First-principles data

[TASK] near-interface oxygen vacancy at SiO₂/4H-SiC(11̄00), layer: amorphous SiO₂, distance from interface 1: 5.5 Å, bonded atoms: 2 Si (remark: one site in one model; a metastable level in HSE06; the same calculation in HSE06 missed its lab check): (+2/+1) charge transition level above the VBM of 4H-SiC = 0.44 eV, (+1/0) charge transition level above the VBM of 4H-SiC = 0.22 eV